DFT results

* tetragonal NbO8P2Ta in I-4m2: MACE-MPA-0 (machine-learned potential) elastic constant C11 240.6 GPa, elastic constant C12 60.03 GPa, elastic constant C13 127.2 GPa, elastic constant C33 304.0 GPa, elastic constant C44 26.44 GPa